## VRh2Ga (P4/mmm)
DFT (PBEsol) results
lowest optical-branch frequency at the BZ center (negative for an imaginary mode): 116.2 cm⁻¹